Computed values

| Compound | Space group | System | Theory | Remark | n_defect for a 10% reduction in κ_L at room temperature [per cm³] | n_defect for a 50% reduction in κ_L at room temperature [per cm³] |
|---|---|---|---|---|---|---|
| 4H-SiC | P63mc, no. 186 | Hf at the C position (Hf(C)), 4H phase, hexagonal carbon site, charge state 0, Hf displaced on relaxation as in a vacancy-interstitial pair, averaged over crystal directions | PBEsol (partly with r2SCAN force constants) + T-matrix and Boltzmann transport | the same calculation in r2SCAN missed its lab check; from a small supercell, whose images affect the defect strongly; rough, as it relaxed to another structure than r2SCAN's; that move may be an artifact of one k-point; rough, as its distortion may be an artifact of one k-point | 6.6e+17 | 1.1e+19 |